Computed values

crystal, space group, system, measured, functional, calculated energy band gap [eV]
Y3PtAg2, P4/mmm, -, -, MN15-L, 0.00
CaCuBi, -, "(110) thin film, ≈9-Å-thick layer", -, PBEsol+D3(BJ), 0.00
Ba₂In₅AlGa₂, No. 115, -, -, PBEsol, 0.00
LaAg₂Sn, No. 194, "(101̄0) surface, 12.4-Å-thick slab", -, r²SCAN+SOC, 0.00
RuCoNi, No. 12, -, -, r²SCAN+rVV10, 0.00
BiSb₃V₄O₁₆, No. 3, -, -, r2SCAN, 2.08
Mg₇In₂Ga₂, No. 12, -, -, WC, 0.00
BiGaO3, R-3, "(11-20) surface, 10.3 Å film", -, HSE06, 4.22
HfS₂, No. 166, -, HfS2 (P-3m1): band gap = 1.96 eV (indirect), WC, 1.00
K₂Na₂Ag₂SbBi, No. 6, -, -, HSE06, 1.17
TaNi5, Cmmm, "(100) surface, 9.0 Å film", -, HSE06, 0.00
W4Mo, I4/m, "(100) surface, 3.5 Å film", -, r²SCAN+rVV10, 0.00
BaAlSnH, -, "(112̄0) thin film, slab thickness of about 11 Å, indexed in the ordered cell, H atoms nearest the surface replaced with Cl", -, PBEsol, 0.43
Mg3NiPd2Ga3, P-62m, -, -, WC, 0.00
Ga4BAs4Sb, R3m, "(11-20) surface, 5.9 Å film", -, HSE06, 0.75
BeAg2SnS4, I-42m, "(100) surface, 5.2 Å film", -, HSE06, 1.55
Sn₃Te, No. 123, -, -, HSE06, 0.00
Rh₂NiAl₃, No. 123, "(110) surface, 6.3-Å-thick slab", -, HSE06, 0.00
IrRhAl2, Fm-3m, "(110) surface, 4.2 Å film", -, sX-LDA, 0.00
Sr₂SbBr, -, "(001) thin film, approximately 10 Å thick, {100} in cubic notation, with arsenic replacing the outermost antimony", -, WC, 1.01
HgIn₄As₄Se, No. 160, "(112̄0) surface, 6.5-Å-thick slab", -, PBEsol, 0.54
InAl₅, No. 123, -, -, r²SCAN+rVV10, 0.00
CaHgBr₂, No. 166, "(112̄0) surface, 8.3-Å-thick slab", -, HSE06, 3.38
MnRuCoGa, No. 216, "(110) surface, 6.1-Å-thick slab", -, HSE06, 0.00
Ga3Al2As3Sb2, Cm, "(010) surface, 8.3 Å film", -, HISS+SOC, 1.65
Ag2GeTe3, Imm2, "(100) surface, 8.9 Å film", "bulk Ag2GeTe3 (phase not stated): band gap = 0.25 eV (thermal gap, transport)", optB88-vdW, 0.48
Ca₂MgAg₃, No. 164, -, -, HSE06, 0.00
Mg₆STeSe₄, No. 12, -, -, r2SCAN, 2.05
YScAg₄, No. 65, "(100) surface, 7.6-Å-thick slab", -, HISS, 0.00
WSTe, No. 44, "two-dimensional (2D) nanosheet, 1-layer", -, r²SCAN+D3(BJ), 1.35
AuCu₅, No. 65, "(100) surface, 11.0-Å-thick slab", -, r²SCAN+D3(BJ)+SOC, 0.00
La₂GaAl₅, No. 38, -, -, HSE12s, 0.00